Computed values

## MnSnVO6 [Pbcn, #60]
r²SCAN+U+rVV10 results
volume: 11 Å³ per atom

## Mn2FeOsO6 [R3]
r²SCAN+U results
energy above competing phases: 11 meV/atom